compound, case, theory, remark, reaction energy without zero-point or thermal corrections [eV], "ΔrG at 200 °C, pi = 1 bar for every gas [eV]", "ΔrG at 300 °C, pi = 1 bar for every gas [eV]", "ΔrG at 400 °C, pi = 1 bar for every gas [eV]"
Mo(CH₂CHCH₂)₄(g) + 2 CH₃CH₂OH(g) → Mo(s) + 4 CH₃CHCH₂(g) + 2 CH₃CHO(g), -, optB88-vdW//rev-vdW-DF2, "this method missed its lab check, putting depositions too far uphill", -0.35, -3.63, -4.25, -4.86
the reaction Ru(Me-amd)2(CO)2(g) + 1/8 chd(g) → Ru(s) + 2 CH3NC(CH3)NCH2(g) + 2 CO(g) + 3/4 CH4(g), "Me-amd: N,N'-dimethylacetamidinate, chd: 1,3-cyclohexadiene", RPBE//rev-vdW-DF2, "this method missed its lab check, putting depositions too far uphill", 2.85, -0.06, -0.60, -1.13